Simulation summary

- monoclinic ordered In0.4Al0.6P0.4As0.6 (100) (space group No. 5), 13.6 Å thin film: r2SCAN+SOC electron affinity 3.41 eV
- Sn2PtS6 (space group R-3), sheet, 1 layer: TASK electron affinity 4.36 eV